{"compound": "TiHfCN", "space_group": "P4mm", "system": "P_{N} defect (next to 1 Hf and 5 Ti), 1 of 8 replaced", "method": "r2SCAN meta-GGA", "DOS within ~0.4 eV of EF [states/eV per atom]": 0.246}